At the Boltzmann equation in r²SCAN+rVV10, with Se's mass set to 32.1 level, orthorhombic magnesium cadmium selenide (MgCd2Se3) (Imm2) (temperature: 300, mass of: Se, mass: 32.1) shows a κl,avg (300 K, BTE, r2SCAN, mass of one element modified) of 6.37 W m⁻¹ K⁻¹, a largest eigenvalue of κ_lat (r2SCAN, phonon BTE, T = 300 K, one element's mass altered) of 7.64 W m⁻¹ K⁻¹, a κ_lat along the lowest-conductivity axis (T = 300 K, BTE, r²SCAN, mass of one atomic species changed) of 5.13 W m⁻¹ K⁻¹, a κL,max/κL,min at 300 K (r²SCAN, BTE, mass of one element modified) of 1.49, a r2SCAN BTE isotope-pure κph at T = 300 K, averaged over directions, with one element assigned a different mass of 6.54 W m⁻¹ K⁻¹ and a mean phonon Γ/ω at 300 K (r2SCAN BTE, atomic mass of one species altered) of 1.31 %.
According to Boltzmann equation in r²SCAN, with Zn's mass set to 24.3, orthorhombic ZnSeO3 (Pnma) (temperature: 300, mass of: Zn, mass: 24.3) has a κl,avg (300 K, BTE, r2SCAN, mass of one element modified) of 2.25 W m⁻¹ K⁻¹, a largest eigenvalue of κ_lat (r2SCAN, phonon BTE, T = 300 K, one element's mass altered) of 2.43 W m⁻¹ K⁻¹, a κ_lat along the lowest-conductivity axis (T = 300 K, BTE, r²SCAN, mass of one atomic species changed) of 1.96 W m⁻¹ K⁻¹, a κL,max/κL,min at 300 K (r²SCAN, BTE, mass of one element modified) of 1.24, a r2SCAN BTE isotope-pure κph at T = 300 K, averaged over directions, with one element assigned a different mass of 2.26 W m⁻¹ K⁻¹ and a mean phonon Γ/ω at 300 K (r2SCAN BTE, atomic mass of one species altered) of 4.76 %.
According to Boltzmann equation in r²SCAN, with O's mass set to 48, rhombohedral molybdenum oxide (Mo2O3) (R-3c) (temperature: 300, mass of: O, mass: 48.0) (remark: without scattering by electrons) has a κl,avg (300 K, BTE, r2SCAN, mass of one element modified) of 24.27 W m⁻¹ K⁻¹, a largest eigenvalue of κ_lat (r2SCAN, phonon BTE, T = 300 K, one element's mass altered) of 29.98 W m⁻¹ K⁻¹, a κ_lat along the lowest-conductivity axis (T = 300 K, BTE, r²SCAN, mass of one atomic species changed) of 21.42 W m⁻¹ K⁻¹, a κL,max/κL,min at 300 K (r²SCAN, BTE, mass of one element modified) of 1.40, a r2SCAN BTE isotope-pure κph at T = 300 K, averaged over directions, with one element assigned a different mass of 26.11 W m⁻¹ K⁻¹ and a r2SCAN phonon thermal conductivity in the a direction at 300 K from Boltzmann transport theory with one element's mass artificially altered of 21.42 W m⁻¹ K⁻¹.
At the Boltzmann equation in r²SCAN, with Mg's mass set to 65.4 level, ilmenite-type MgGeO3 (R-3) (temperature: 300, mass of: Mg, mass: 65.4) shows a κl,avg (300 K, BTE, r2SCAN, mass of one element modified) of 15.29 W m⁻¹ K⁻¹, a largest eigenvalue of κ_lat (r2SCAN, phonon BTE, T = 300 K, one element's mass altered) of 15.99 W m⁻¹ K⁻¹, a κ_lat along the lowest-conductivity axis (T = 300 K, BTE, r²SCAN, mass of one atomic species changed) of 13.88 W m⁻¹ K⁻¹, a κL,max/κL,min at 300 K (r²SCAN, BTE, mass of one element modified) of 1.15, a r2SCAN BTE isotope-pure κph at T = 300 K, averaged over directions, with one element assigned a different mass of 15.76 W m⁻¹ K⁻¹ and a mean phonon Γ/ω at 300 K (r2SCAN BTE, atomic mass of one species altered) of 1.34 %.
According to Boltzmann equation in r²SCAN, with Y's mass set to 45, rhombohedral yttrium indium sulfide (Y3InS6) (R3) (temperature: 300, mass of: Y, mass: 45.0) has a κl,avg (300 K, BTE, r2SCAN, mass of one element modified) of 2.64 W m⁻¹ K⁻¹, a largest eigenvalue of κ_lat (r2SCAN, phonon BTE, T = 300 K, one element's mass altered) of 2.84 W m⁻¹ K⁻¹, a κ_lat along the lowest-conductivity axis (T = 300 K, BTE, r²SCAN, mass of one atomic species changed) of 2.55 W m⁻¹ K⁻¹, a κL,max/κL,min at 300 K (r²SCAN, BTE, mass of one element modified) of 1.11, a r2SCAN BTE isotope-pure κph at T = 300 K, averaged over directions, with one element assigned a different mass of 2.65 W m⁻¹ K⁻¹ and a mean phonon Γ/ω at 300 K (r2SCAN BTE, atomic mass of one species altered) of 2.48 %.
At the Boltzmann equation in r²SCAN, with Ag's mass set to 63.5 level, Ag2MgSiSeS3 (Cm) (temperature: 300, mass of: Ag, mass: 63.5) shows a κl,avg (300 K, BTE, r2SCAN, mass of one element modified) of 1.04 W m⁻¹ K⁻¹, a largest eigenvalue of κ_lat (r2SCAN, phonon BTE, T = 300 K, one element's mass altered) of 1.27 W m⁻¹ K⁻¹, a κ_lat along the lowest-conductivity axis (T = 300 K, BTE, r²SCAN, mass of one atomic species changed) of 0.87 W m⁻¹ K⁻¹, a κL,max/κL,min at 300 K (r²SCAN, BTE, mass of one element modified) of 1.46, a r2SCAN BTE isotope-pure κph at T = 300 K, averaged over directions, with one element assigned a different mass of 1.05 W m⁻¹ K⁻¹ and a mean phonon Γ/ω at 300 K (r2SCAN BTE, atomic mass of one species altered) of 5.75 %.
At the Boltzmann equation in r²SCAN, with Te's mass set to 209 level, rock-salt BaTe (Fm-3m) (temperature: 300, mass of: Te, mass: 209.0) shows a κl,avg (300 K, BTE, r2SCAN, mass of one element modified) of 6.15 W m⁻¹ K⁻¹, a largest eigenvalue of κ_lat (r2SCAN, phonon BTE, T = 300 K, one element's mass altered) of 6.15 W m⁻¹ K⁻¹, a κ_lat along the lowest-conductivity axis (T = 300 K, BTE, r²SCAN, mass of one atomic species changed) of 6.15 W m⁻¹ K⁻¹, a κL,max/κL,min at 300 K (r²SCAN, BTE, mass of one element modified) of 1.00, a r2SCAN BTE isotope-pure κph at T = 300 K, averaged over directions, with one element assigned a different mass of 6.41 W m⁻¹ K⁻¹ and a mean phonon Γ/ω at 300 K (r2SCAN BTE, atomic mass of one species altered) of 1.00 %.
According to Boltzmann equation in r²SCAN, with Sb's mass set to 74.9, tetragonal ordered BeSn0.5Si0.5Sb2 (I-4) (temperature: 300, mass of: Sb, mass: 74.9) has a κl,avg (300 K, BTE, r2SCAN, mass of one element modified) of 25.38 W m⁻¹ K⁻¹, a largest eigenvalue of κ_lat (r2SCAN, phonon BTE, T = 300 K, one element's mass altered) of 27.80 W m⁻¹ K⁻¹, a κ_lat along the lowest-conductivity axis (T = 300 K, BTE, r²SCAN, mass of one atomic species changed) of 20.54 W m⁻¹ K⁻¹, a κL,max/κL,min at 300 K (r²SCAN, BTE, mass of one element modified) of 1.35, a r2SCAN BTE isotope-pure κph at T = 300 K, averaged over directions, with one element assigned a different mass of 27.29 W m⁻¹ K⁻¹ and a mean phonon Γ/ω at 300 K (r2SCAN BTE, atomic mass of one species altered) of 0.36 %.
According to Boltzmann equation in r²SCAN+rVV10, with P's mass set to 121.8, hexagonal Ba3BO3P (P63/mmc) (temperature: 300, mass of: P, mass: 121.8) has a κl,avg (300 K, BTE, r2SCAN, mass of one element modified) of 1.68 W m⁻¹ K⁻¹, a largest eigenvalue of κ_lat (r2SCAN, phonon BTE, T = 300 K, one element's mass altered) of 1.82 W m⁻¹ K⁻¹, a κ_lat along the lowest-conductivity axis (T = 300 K, BTE, r²SCAN, mass of one atomic species changed) of 1.41 W m⁻¹ K⁻¹, a κL,max/κL,min at 300 K (r²SCAN, BTE, mass of one element modified) of 1.28, a r2SCAN BTE isotope-pure κph at T = 300 K, averaged over directions, with one element assigned a different mass of 1.76 W m⁻¹ K⁻¹ and a mean phonon Γ/ω at 300 K (r2SCAN BTE, atomic mass of one species altered) of 3.41 %.
According to Boltzmann equation in r²SCAN, with Hf's mass set to 96, monoclinic hafnium molybdenum antimonide (HfMoSb4) (Cm) (temperature: 300, mass of: Hf, mass: 96.0) (remark: without scattering by electrons) has a κl,avg (300 K, BTE, r2SCAN, mass of one element modified) of 7.52 W m⁻¹ K⁻¹, a largest eigenvalue of κ_lat (r2SCAN, phonon BTE, T = 300 K, one element's mass altered) of 8.07 W m⁻¹ K⁻¹, a κ_lat along the lowest-conductivity axis (T = 300 K, BTE, r²SCAN, mass of one atomic species changed) of 7.20 W m⁻¹ K⁻¹, a κL,max/κL,min at 300 K (r²SCAN, BTE, mass of one element modified) of 1.12, a r2SCAN BTE isotope-pure κph at T = 300 K, averaged over directions, with one element assigned a different mass of 7.61 W m⁻¹ K⁻¹ and a r2SCAN phonon thermal conductivity in the a direction at 300 K from Boltzmann transport theory with one element's mass artificially altered of 8.02 W m⁻¹ K⁻¹.
According to Boltzmann equation in r²SCAN, with Be's mass set to 65.4, tetragonal BeAg2SiS4 (I-4) (temperature: 300, mass of: Be, mass: 65.4) has a κl,avg (300 K, BTE, r2SCAN, mass of one element modified) of 1.13 W m⁻¹ K⁻¹, a largest eigenvalue of κ_lat (r2SCAN, phonon BTE, T = 300 K, one element's mass altered) of 1.21 W m⁻¹ K⁻¹, a κ_lat along the lowest-conductivity axis (T = 300 K, BTE, r²SCAN, mass of one atomic species changed) of 0.98 W m⁻¹ K⁻¹, a κL,max/κL,min at 300 K (r²SCAN, BTE, mass of one element modified) of 1.24, a r2SCAN BTE isotope-pure κph at T = 300 K, averaged over directions, with one element assigned a different mass of 1.14 W m⁻¹ K⁻¹ and a mean phonon Γ/ω at 300 K (r2SCAN BTE, atomic mass of one species altered) of 3.38 %.
According to Boltzmann equation in r²SCAN+rVV10, with Hg's mass set to 112.4, rhombohedral GaHgSbTe (R3m) (temperature: 300, mass of: Hg, mass: 112.4) (remark: without scattering by electrons) has a κl,avg (300 K, BTE, r2SCAN, mass of one element modified) of 2.17 W m⁻¹ K⁻¹, a largest eigenvalue of κ_lat (r2SCAN, phonon BTE, T = 300 K, one element's mass altered) of 2.42 W m⁻¹ K⁻¹, a κ_lat along the lowest-conductivity axis (T = 300 K, BTE, r²SCAN, mass of one atomic species changed) of 1.67 W m⁻¹ K⁻¹, a κL,max/κL,min at 300 K (r²SCAN, BTE, mass of one element modified) of 1.45, a r2SCAN BTE isotope-pure κph at T = 300 K, averaged over directions, with one element assigned a different mass of 2.18 W m⁻¹ K⁻¹ and a r2SCAN phonon thermal conductivity in the a direction at 300 K from Boltzmann transport theory with one element's mass artificially altered of 2.42 W m⁻¹ K⁻¹.